Computed values

Within Meep, on r2SCAN with the gap of HSE06, HgAl2SiSb4 (space group I-42m) is found to have a wire-grid polarisation extinction ratio for 365 nm light of 43.7 dB and a WGP transmission T (λ = 365 nm) of 61 %.

Within Meep, on r2SCAN+U, beta-MnO2 (space group P42/mnm) (gap: own, wavelength: 365, period: 100, width: 30, height: 150) is found to have a wire-grid polarisation extinction ratio for 365 nm light of 29.2 dB and a WGP transmission T (λ = 365 nm) of 65 %.

Within Meep, on r2SCAN, Sc₄Rh₇As₆ (space group Im3̄m) is found to have a wire-grid polarisation extinction ratio for 365 nm light of 34.9 dB and a WGP transmission T (λ = 365 nm) of 64 %.

Within Meep, on r2SCAN, W₂₃Si₄₄Bi₈As₂ (space group Pmmm) is found to have a wire-grid polarisation extinction ratio for 365 nm light of 47.1 dB and a WGP transmission T (λ = 365 nm) of 60 %.

BaNi₄O₈ (space group R3̄m) (gap: own, wavelength: 365, period: 100, width: 30, height: 150) was studied in Meep, on r2SCAN+U, where its wire-grid polarisation extinction ratio for 365 nm light equals 16.4 dB and its WGP transmission T (λ = 365 nm) equals 64 %.

Within Meep, on r2SCAN, Hf₅Te₄ (space group I4/m) is found to have a wire-grid polarisation extinction ratio for 365 nm light of 22.2 dB and a WGP transmission T (λ = 365 nm) of 67 %.